## a-Si3N4 slab terminated by NH2 (4.3 nm⁻²) and NH (4.3 nm⁻²), reaction Mo(CO)6 → MoC6O6(NH2)* (in which the surface's Si-N bond parts, with what it took from the surface in brackets) at a full inhibitor layer of acetic acid (bound by AcOH + NH2* → C2H3O2* + NH3; 4.3 per nm²), 1.16 nm² cell, gas at 10 Pa
transition-state theory on r2SCAN+rVV10 results
remark: not checked against measurements; its edge-sharing tetrahedra may be unusually reactive; one patch of a glass that a learned potential made; the slab has a lower form; with estimated vibrations
log₁₀ of the Arrhenius prefactor for the surface reaction starting from the adsorbed state, in s⁻¹, at 250 °C: 12.2
log10(k/s⁻¹) from the adsorbed state at 250 °C: -3.5

## wet-etch step in which aqueous HF2⁻ breaks the Si-Ge bond of Si(OSiH3)2(GeH3)-GeH3 (cluster model for SiGe with native oxide on top), 3 further explicit waters, etchant at 1 mol/L, associative path
PBE0-D3(BJ)/SMD//B3LYP-D4 results
remark: this method missed its lab check; the change with temperature is unreliable; ωB97M-V's barriers for Ge and SiGe are far above those from measured etch rates
base-10 logarithm of the per-bond Eyring rate in s⁻¹ at 80 °C and an etchant concentration of 1 mol L⁻¹: 3.0

## dissociation of adsorbed CoH into adsorbed Co and adsorbed H on Al/Co-terminated CoAl(110)
rev-vdW-DF2 results
remark: this method missed its lab check
energy barrier for the surface reaction from the adsorbed initial state: 0.03 eV

## [TaF6]- (solvent: water), octahedral, singlet
B3LYP-D4/C-PCM with no outer waters results
max. harmonic vib. freq.: 662 1/cm

## non-crystalline Ta2O5 with 4.7 surface OH groups per square nanometer, reaction [C4H9S]* + MoCl5 → Cl* + [C4H9S]MoCl4 at a full inhibitor layer of butanethiol (bound by BuSH + OH* → C4H9S* + H2O; 3.1 per nm²), 1.27 nm² cell
rev-vdW-DF2//r2SCAN+rVV10 results
remark: not checked against measurements; in the adsorbed product the ligand only bridges to the surface; one patch of a glass that a learned potential made; other bonds change too; the slab has a lower form
energy change of reaction from isolated reactants to adsorbed products: -1.10 eV

## the gas-phase dissociative electron attachment e⁻ + 1,4-C6H4F2 → C6H3F2⁻ (SMILES Fc1[c]cc(F)cc1) + H, parent molecule: 1,4-difluorobenzene
ωB97M-V//ωB97X-D3(BJ) results
remark: not checked against measurements
Eth (thermochemical, 0 K): 2.90 eV

## bare (0001) face of ruthenium, reaction [C4H9S]* + Ru(tmm)(CO)3 → [C4H9S]Ru(tmm)(CO)2* + CO (Ru(tmm)(CO)3 = tricarbonyl(trimethylenemethane)ruthenium) at a full inhibitor layer of butanethiol (bound by BuSH → C4H9S* + ½ H2; 5.7 per nm²), less one molecule per cell,, 1.57 nm² cell, gas at 10 Pa
transition-state theory on r2SCAN+rVV10 results
remark: not checked against measurements; from a constrained structure, not a true saddle; other bonds change too; the true top may be higher; with estimated vibrations
log₁₀ of the net reaction rate per surface site (s⁻¹) at 150 °C, side reactions ignored: -13.8
log₁₀ of the net reaction rate per surface site (s⁻¹) at 250 °C, side reactions ignored: -11.4
log₁₀ of the net reaction rate per surface site (s⁻¹) at 350 °C, side reactions ignored: -9.7

## Ti–Ge pair (neutral atoms, isolated), lowest electronic state found
scalar-relativistic r2SCAN results
energy of the highest occupied orbital at an internuclear distance of 0.6 Å: -2.85 eV
energy of the highest occupied orbital at an internuclear distance of 0.7 Å: -3.61 eV
energy of the highest occupied orbital at an internuclear distance of 0.8 Å: -3.71 eV
energy of the highest occupied orbital at an internuclear distance of 0.9 Å: -4.09 eV
energy of the highest occupied orbital at an internuclear distance of 1 Å: -3.87 eV
energy of the highest occupied orbital at an internuclear distance of 1.1 Å: -3.05 eV

## reaction in water in which the HO2⁻ anion oxidizes the Si–H bond of Si(OH)3-H, 3 further explicit waters, etchant at 1 mol/L, multistep oxidation
r2SCAN-D4/SMD//B3LYP-D4 results
remark: this method missed its lab check
Gibbs free energy barrier at 25 °C (largest rise from the reactants or any preceding minimum): 29.4 kJ mol⁻¹
base-10 logarithm of the per-bond Eyring rate in s⁻¹ at 25 °C and an etchant concentration of 1 mol L⁻¹: 7.6

## low quartz (SiO2), P_O, net spin 1 μB at charge +2 and 2 μB at charge +1, in a metastable form at charge +1
r2SCAN results
remark: it has rearranged away from the named sites; a lower electronic state was found; such values missed their lab check
lattice relaxation energy in charge state +2, starting from the relaxed structure of charge state +1: 1.58 eV
lattice relaxation energy in charge state +1, starting from the relaxed structure of charge state +2: 3.17 eV

## the gas-phase dissociation C2H → C2 + H, parent molecule: ethynyl radical
B2GP-PLYP-D3(BJ)//ωB97X-D3(BJ) results
remark: not checked against measurements
dissociation energy at 0 K: 4.86 eV

## thermal ALD of Rh on Rh(111) using Rh(acac)(cod) and NH3, doses: 10 Pa for 2 s then 100 Pa for 10 s, with 5 s purges, acac: acetylacetonate, cod: 1,5-cyclooctadiene
a mean-field microkinetic model on optB88-vdW//rev-vdW-DF2 (worse than guessing on published processes) results
remark: this model missed its lab check; the model has no sink for the precursor's carbon, so any that stays limits growth; no growth of Rh, with solid C favoured; that may be false, as this functional puts deposition too far uphill; not yet steady
net areal density of Rh atoms added per cycle at 100 °C: 0.00 atoms/nm²

## zinc blende AlN with Mg on 8.33% of the cation sites and Si on 8.33% of the cation sites, stress-free, one quasi-random Al40Mg4Si4N48 cell
r2SCAN+rVV10 results
remark: not checked against measurements
a-axis lattice parameter: 4.372 angstrom

## HfTe3 (No. 11), r2SCAN structure, axes b < a < c
r2SCAN results
remark: without dispersion, so weakly bound layers or chains may lie too far apart
average Fermi velocity: 6.48 ×10⁵ m/s

## gas-phase dissociative electron attachment e⁻ + SnMeCl → SnMe⁻ + Cl
PBE0-D3(BJ)//ωB97X-D3(BJ) results
remark: not checked against measurements
Eth (thermochemical, 0 K): 3.04 eV

## amorphous Al2O3 capacitor with Mo(110) electrodes and 6.2 excess O atoms per nm², O atom (bonded to 1 Nb at 2.04 Å and 3 Mo at 2.09 to 2.16 Å; bonded to the added Nb; 1.3 Å outside the electrode's outer plane) at Nb on Al's site (2.1 Å into the amorphous Al2O3 from the electrode's outer plane) in a stack
PBEsol ΔSCF on r2SCAN geometries results
remark: atoms' shifts narrowly missed their lab check; one small model of the interface; the stack has a lower, rebuilt form; the oxide's binding energies are probably too high
O 1s core-level binding energy referenced to EF and calibrated against one experimental peak: 531.32 eV